First-principles data

## Ti$_{4}$InC$_{2}$P (space group P-6m2), Sc$_{Ti}$ center (site 2 of 2), 1 in every 16 substituted
LDA results
remark: doubtful: it includes the strain energy of another functional's geometry
substitution energy: 0.41 eV